Calculated properties

compound & space group & case & method & surface energy γ [J m⁻²] \\
\hline
TaW$_2$ (001) & C2/m & d$_{slab}$ = 6.1 Å & PET-OMat-S (machine-learned potential) & 3.26 \\